Simulation summary

[v2-sregTM] C16 Zr2Ni, +2.25% uniaxial strain along [110]: near-Fermi-level density of states (DOS, window half-width ≈ 0.2 eV) = 1.026 states/eV per atom
[PBEsol+D3(BJ)] chalcopyrite MgGeP2 (remark: without LO-TO splitting): ω_max(Γ) = 396 cm⁻¹
[DFT (PBEsol)] hexagonal BaRu [P63/mmc]: cell volume per atom = 28.5 Å3/atom
[PET-MAD-S 1.6 (machine-learned potential)] orthorhombic SnGe8Pb3 [Pmm2] (remark: without LO-TO splitting): ω_max(Γ) = 254 cm⁻¹
[r2SCAN meta-GGA] rhombohedral ordered In1.5Ga0.5S1.5Se1.5 [R3], -3% biaxial strain in the (0001) plane, other dimensions held: E_strain = 26.31 meV/atom, mean biaxial stress (tension positive) = -6.556 GPa
[DFT (PBEsol)] rhombohedral ordered InAs0.25Sb0.75 [R3m] (remark: without LO-TO splitting): ω_max(Γ) = 203 cm⁻¹
[r2SCAN meta-GGA] PbSn2ZnS4 [Cm]: static dielectric constant = 22.4
[SOGGA] Li2BaBiP [I4mm]: cell volume per atom = 23.2 Å3/atom
[LAK] trigonal Rb2HfCl6 [P-3m1] (remark: doubtful: it includes the strain energy of another functional's geometry): formation enthalpy = -2.37 eV/atom
[r2SCAN meta-GGA] tetragonal AgCuMgSiTe4 [I-4]: formation enthalpy = -0.34 eV/atom
[PET-OMat-S (machine-learned potential)] Cu2ZnSiS4 [Pc], -1% uniaxial strain along [100]: E_strain = 0.824 meV/atom, uniaxial stress (tension positive) = -1.399 GPa
[HSE06 hybrid DFT] triclinic ordered LiVSe0.5S2.5 [P1]: calculated energy band gap = 1.74 eV
[HSE06 hybrid DFT] tetragonal Cu2CaCl4 [P-42m]: calculated energy band gap = 3.39 eV
[BLYP] tetragonal TiPtCu2 [P4/mmm]: near-Fermi-level density of states (DOS, window half-width ≈ 0.2 eV) = 1.491 states/eV per atom, avg. Fermi velocity vF = 2.136 10⁵ m/s
[DFT (PBEsol)] rhombohedral Ga7P4As3 [R3m], on the lattice of Al7P4As3 (remark: doubtful): static dielectric constant = 14.1
[r2SCAN meta-GGA] trigonal ordered Ga1.5Al0.5NP [P3m1]: formation enthalpy = -0.45 eV/atom